Computed values

interstitial F near the a-Al₂O₃/a-InGaZn₄O₇ interface, 0.1 Å into the amorphous Al2O3 from interface 1, bonded to 1 Al + 1 Zn at charge +1, bonded to 2 Al at charge -1 by HSE06 (remark: one site in one model; the defect moves or rebonds away from this site; this method missed its lab check) → isotropic O-17 hyperfine coupling constant of the atom with the largest spin density, charge state 0 -50.0 MHz
gallium on the hafnium site near the interface of a-HfO₂ on a-In₃GaZn₂O₈, 2.0 Å into the amorphous HfO2 from interface 2, at a site bonded to 7 O by HSE06 (remark: one site in one model) → total spin magnetisation in charge state -1 0.00 Bohr magnetons, shortest interatomic distance from the Ga atom to a bonded neighbour, O, charge state -1 1.926 Å, IAO charge of the Ga atom, charge state -1 1.05 e
AlCl₃(ads) on (Al,Rh)-terminated RhAl(110) with Cl preadsorbed at 5.9 nm⁻², 1.01 nm² cell by RPBE//rev-vdW-DF2 (remark: the same calculation in rev-vdW-DF2 missed its lab check on clean surfaces; an adsorbed state may be short-lived) → E_ads (negative if bound) 0.52 eV
gas-phase ligand-exchange reaction SiHCl₃ + Ga(CH₃)₃ → SiHCl₂CH₃ + Ga(CH₃)₂Cl by r²SCAN-D4//ωB97X-D3(BJ) (remark: not checked against measurements) → ΔH of reaction at 298 K -73.4 kJ/mol